First-principles data

According to HSE06, Zn2SO in #115 has a theoretical energy band gap of 1.76 eV. When ZnO0.5S0.5 (alloy) is measured, the band gap is 2.6 eV (film).
At the PBEsol level, B2NP in #156 (remark: doubtful: the gap is so narrow that the bands may be crossed or inverted) shows a theoretical energy band gap of 0.11 eV.